First-principles data

nitrogen-on-oxygen substitutional defect in InGaZnO4 (amorphous, low density, 5.53 g/cm³), at an O site originally bonded to Ga at 1.88 Å, Zn at 1.99 Å, Ga at 2.02 Å, In at 2.31 Å | DD-PBE0 (remark: a learned potential made the glass; not checked against measurements, and a related check on crystals missed; a single hole may be bound too weakly; one site in one model) | transition level below conduction band (+1/0) 0.63 eV | transition level below conduction band (0/-1) 1.83 eV | transition level above valence band (+1/0) 2.98 eV | transition level above valence band (0/-1) 1.79 eV